{"compound": "Cd4Al3GaAs4O4", "space_group": "P1", "method": "r²SCAN+D3(BJ)-ATM", "remark": "doubtful", "mean electronic dielectric constant ε_∞": 7.941, "static refractive index n(0) averaged over directions": 2.818}
{"compound": "KLi2Sb", "space_group": "Amm2", "method": "LMBJ", "CBM effective mass [m_0]": 0.32}
{"compound": "AuAs", "space_group": "I4/mmm", "method": "vdW-DF3-opt2", "atomic volume [Å^3/atom]": 20.0}
{"compound": "KNa4CuO2Se", "space_group": "P4/mmm", "method": "HSE12", "calculated energy band gap [eV]": 3.20}